First-principles data

compound & space group & system & functional & cell volume per atom [Å³/atom] \\
\hline
Ga$_2$BAs$_3$ & I$\bar{4}$m2 & -1.5% biaxial strain in the (001) plane & MS-PBEl & 19.4 \\